Computed values

When the reaction Mo(CH2CHCH2)(Cp)* → Mo(Cp)* + CH2CHCH2* on Mo(110) is calculated with harmonic transition-state theory on rev-vdW-DF2 (remark: this method missed its lab check on barriers; an adsorbate's ring lies on the surface, and has nearly left its metal), the lg(k_rev/s⁻¹) at 300 °C, site-normalised, unit coverages is 5.5.
We ran harmonic transition-state theory on RPBE//rev-vdW-DF2 on Pt(111): cyclo[CH2CH2CH2CH2CH2]* → cyclo[CH2CH2CH2CH2CH]* + H* and found that its lg(k_rev/s⁻¹) at 300 °C, site-normalised, unit coverages is 7.5 and its log10 of the reactive uptake coefficient per gas-surface collision at T = 300 °C is -13.0.
When bond scission in Ta(CH3)2(NH2)Cl2* to give Ta(CH3)2Cl2* and NH2* on the N-terminated ε-TaN(10-11) slab is calculated with harmonic transition-state theory on r2SCAN+rVV10//rev-vdW-DF2 (remark: the same calculation in rev-vdW-DF2 missed its lab check on barriers), the lg(k_rev/s⁻¹) at 300 °C, site-normalised, unit coverages is 3.5.
We ran harmonic transition-state theory on r2SCAN+rVV10//rev-vdW-DF2 on CH2C(CH2)N* → CH2C(CH)N* + H* on Al/Cu-terminated η2-CuAl(001) (axes b < c < a) (remark: the same calculation in rev-vdW-DF2 missed its lab check on barriers; the surface itself rearranges) and found that its lg(k_rev/s⁻¹) at 300 °C, site-normalised, unit coverages is 6.3.
When SiHI3* dissociation into SiI3* and H* on the Si-terminated C49-TiSi2(021) surface (a < c < b) is calculated with harmonic transition-state theory on rev-vdW-DF2 (remark: this method missed its lab check on barriers; the surface itself rearranges; an adsorbate has partly split), the lg(k_rev/s⁻¹) at 300 °C, site-normalised, unit coverages is 0.7.
We ran harmonic transition-state theory on r2SCAN+rVV10//rev-vdW-DF2 on the splitting of adsorbed CH3C(CH2)(CH3)N into adsorbed CH3C(CH2)CH3 and one nitrogen adatom on Si-terminated Mo3Si(110) with silicon predeposited at an areal density of 14.8 atoms/nm² (A = 1.35 nm²) (remark: the same calculation in rev-vdW-DF2 missed its lab check on clean surfaces' barriers; the surface itself rearranges; the layer rearranges into a higher form than its reference, and a lower one may exist; an adsorbed state may be short-lived; the layer rearranges into a lower form than its reference; the layer has a lower arrangement that the search missed; the barrier may be too low, as DFT didn't follow the whole path) and found that its lg(k_rev/s⁻¹) at 300 °C, site-normalised, unit coverages is 3.8.
We ran harmonic transition-state theory on RPBE//rev-vdW-DF2 on dissociation of adsorbed Si2H6 into SiH3SiH2* and H* on Si-terminated CoSi2(111) bearing 3.6 CO per nm² (A = 1.12 nm²) (remark: an adsorbed state may be short-lived) and found that its lg(k_rev/s⁻¹) at 300 °C, site-normalised, unit coverages is 3.6.
We ran harmonic transition-state theory on rev-vdW-DF2 on the reaction Al(C2H5)2I* → Al(C2H5)I* + C2H5* on Al-terminated D0₂₃-ZrAl3(110) (remark: this method missed its lab check on barriers; no saddle, as the path falls straight to the products; a reactant or product has no intact minimum; further bonds break past the saddle) and found that its lg(k_rev/s⁻¹) at 300 °C, site-normalised, unit coverages is 10.6.